compound	space group	theory	remark	E$_f$ [eV per atom]	observed
cubic TiWMoAl	F-43m, #216	r2SCAN	-	-0.16	-
hexagonal Sc$_6$Sn$_2$Si	P-62m, #189	SOGGA	doubtful: it includes the strain energy of another functional's geometry	-0.66	-
orthorhombic LiSb$_3$O$_4$Cl$_2$	Amm2, #38	PBEsol+D3	doubtful: it includes the strain energy of another functional's geometry	-1.49	-
MgCd2Se3	P-3m1	PET-OMAD-S (machine-learned potential)	-	-0.72	-
orthorhombic Zn$_2$SnSiN$_4$	Pmn2$_1$, #31	r2SCAN	-	-0.51	-
PtNi3Si4	P21/m	r²SCAN-L	doubtful: it includes the strain energy of another functional's geometry	-0.43	-
rhombohedral AgInSe$_2$	R-3m, #166	LDA	doubtful: it includes the strain energy of another functional's geometry	-0.29	AgInSe2 (I-42d): formation enthalpy -241.8 kJ/mol
cubic Co$_4$Al$_3$Ga$_5$	P-43m, #215	PBEsol	-	-0.24	-
Mg2BiN	R-3m	PET-MAD-S 1.6 (machine-learned potential)	-	-0.63	-
SrAu2Ag2	I4/mmm	vdW-DF3-opt2	doubtful: it includes the strain energy of another functional's geometry	-0.39	-
Cd4ZnSe5	I-4	PBEsol	-	-0.58	-
monoclinic HfTiV$_2$O$_8$	Pm, #6	r2SCAN	-	-3.04	-
R-Nb$_2$O$_5$	-	r²SCAN+D3(BJ)	doubtful: it includes the strain energy of another functional's geometry	-2.87	Nb2O5 (phase not stated): formation enthalpy -455.2 kcal/mol, or -2.82 eV/atom (298 K, combustion calorimetry)
monoclinic K$_2$CdCl$_4$	C2/m, #12	optB88-vdW	doubtful: it includes the strain energy of another functional's geometry	-1.87	-
orthorhombic Pd$_3$Cu$_5$	Cmmm, #65	PET-OMAD-S (machine-learned potential)	-	-0.10	-
cubic Nb$_2$WMo	Fm-3m, #225	LDA	doubtful: it includes the strain energy of another functional's geometry	-0.07	-
cubic BaSr$_3$Pd	Pm-3m, #221	PET-OMat-S (machine-learned potential)	-	-0.28	-
rhombohedral RuRh$_2$Pd	R-3m, #166	r²SCAN+SOC	-	0.02	-
triclinic Ag$_3$PtAu$_4$Al$_8$	P1, #1	AM05	doubtful: it includes the strain energy of another functional's geometry	-0.32	-
triclinic ZnAl$_2$SeTe$_3$	P1, #1	WC	doubtful: it includes the strain energy of another functional's geometry	-0.50	-
tetragonal Cs$_2$CuBrCl$_6$	I4/mmm, #139	MACE-MPA-0 (machine-learned potential)	-	-1.16	-
Rb2Ga2Se3S	P1	HSE06	-	-1.09	-
tetragonal Co$_5$NiIn$_2$	I4/mmm, #139	SevenNet-0 (machine-learned potential)	-	0.15	-
V2Cu5Ni	P-4m2	PBEsol	-	0.10	-
Ba2Ca7	P-31m	PBEsol	-	0.03	-
tetragonal FeIn$_2$Se$_4$	I-42m, #121	r²SCAN+rVV10	doubtful: it includes the strain energy of another functional's geometry	-0.57	-
tetragonal Sr$_4$Bi$_2$S	I4/mmm, #139	SOGGA	-	-1.18	-
monoclinic SrLa$_2$Al$_2$Ge$_4$	Cm, #8	PBEsol	-	-0.62	-
hexagonal Sr$_3$NBi	P6$_3$/mmc, #194	PBEsol	-	-0.94	-
Cd2HgTe3	Cmc21	r2SCAN	-	-0.43	-
InGaAl2O6	C2/c	TM	doubtful: it includes the strain energy of another functional's geometry	-2.38	-
tetragonal LaPd$_7$As$_2$	I4/mmm, #139	MACE-MPA-0 (machine-learned potential)	-	-0.54	-